First-principles data

formula & case & functional & remark & result \\
\hline
Be-doped wurtzite ZnO with Be on 8.33% of cation sites & (0001) epitaxial film, -1% biaxial strain, alloy modeled by one Zn44Be4O48 SQS & GGA-PBEsol & the same calculation in HSE06 missed its lab check & computed electronic band gap (counting any defect levels) 0.95 eV \\
polar orthorhombic HfO2 (space group Pca2_1) with 6.25% of the cations replaced by La and 6.25% by Nb & Hf28La2Nb2O64 SQS supercell, one configuration, matched to the polar phase's (001) plane at +2% biaxial strain, own lowest-energy orientation & r²SCAN & not checked against measurements & computed electronic band gap (counting any defect levels) 3.59 eV \\
ZrO2 in the tetragonal P42/nmc phase with 6.25% calcium and 6.25% tungsten substitution on the cation sublattice & fully relaxed Zr28Ca2W2O64 supercell, one special quasi-random structure & HSE06 on r2SCAN+rVV10 geometries & not checked against measurements & computed electronic band gap (counting any defect levels) 4.28 eV \\
Hf0.5Zr0.5O2 in the tetragonal P42/nmc phase with 3.12% gallium and 3.12% phosphorus substitution on the cation sublattice & fully relaxed Hf15Zr15GaPO64 supercell, one special quasi-random structure & LDA & not checked against measurements & computed electronic band gap (counting any defect levels) 4.18 eV \\
wurtzite GaN with Sr on 25% of the cation sites and Hf on 25% of the cation sites & stress-free, one quasi-random Ga24Sr12Hf12N48 cell & HSE06 on r2SCAN+rVV10 geometries & this method missed its lab check & computed electronic band gap (counting any defect levels) 2.05 eV \\
polar orthorhombic (Pca21) ZrO2 with C on 3.12% of the anion sites and compensating vacancies on 3.12% of the O sites & stress-free, Zr32C2O60 cell & HSE & not checked against measurements & computed electronic band gap (counting any defect levels) 3.32 eV \\
a 6-layer stack of BN in Ab Bc Ab Bc Ca Ab stacking & sites lettered from the bottom, anions in capitals & rev-vdW-DF2 with spin-orbit coupling & not checked against measurements & computed electronic band gap 4.02 eV \\
monolayer HfSe2 on a polar monolayer of α-In2Se3-type In2Te3 & 2×2 on √3×√3 cells, rotated by 30°, the polar layer strained to fit, the polar layer's dipole towards HfSe2, which lies on its fourfold side & HSE06 on r2SCAN+rVV10 geometries & not checked against measurements & computed electronic band gap 0.17 eV \\